DFT results

formula, symmetry, method, result
GdAl₂Ge₂, #164, r2SCAN meta-GGA, density 5.64 g/cm³; energy above competing phases -47 meV/atom; cohesive energy 4.27 eV/atom; states at Fermi level 0.33 per eV per atom
strontium yttrium ruthenate, #1, r2SCAN meta-GGA, volume 14 Å³ per atom